{"formula": "ZrIr2In7 intermetallic", "sg": "I4/mmm", "xc": "r²SCAN", "N(EF) including spin-orbit coupling [per eV per atom]": 0.33}
{"formula": "FeNi6Sb (iron nickel antimonide)", "sg": "P-6m2", "xc": "r²SCAN", "E_f [eV atom⁻¹]": -0.05}